| formula | symmetry | theory | remark | energy of formation [eV per atom] |
|---|---|---|---|---|
| TaWC2 | Imm2 | DFT (r2SCAN) | - | -0.25 |
| ScIrAl | P-62m | DFT (PBEsol) | - | -0.92 |
| Mn2OsSi | F-43m | SevenNet-l3i5 (machine-learned potential) | - | -0.31 |
| ZnSc2Se4 | R3m | vdW-DF3-opt2 | doubtful: it includes the strain energy of another functional's geometry | -1.26 |
| PbAl2ZrO6 | P4/mmm | MACE-MPA-0 (machine-learned potential) | - | -2.61 |
| Cd3AsCl3 | Pm | hybrid DFT (HSE06) | - | -0.86 |
| Mg2AsSb3 | Cmc2_1 | SCAN | doubtful: it includes the strain energy of another functional's geometry | -0.05 |
| monoclinic NiCo2Se4 | - | DFT (LDA) | doubtful: it includes the strain energy of another functional's geometry | -0.36 |
| In7P4Sb3 | R3m | TPSS | doubtful: it includes the strain energy of another functional's geometry | -0.09 |
| Sc6YInAl4N12 | Cm | PET-OMAD-S+D3(BJ) (machine-learned potential) | - | -1.50 |
| WTaMoCo5 | Cm | PET-OMat-S (machine-learned potential) | - | -0.03 |
| SrVNiAs2 | I-4m2 | rMS-RPBEl | doubtful: it includes the strain energy of another functional's geometry | -0.71 |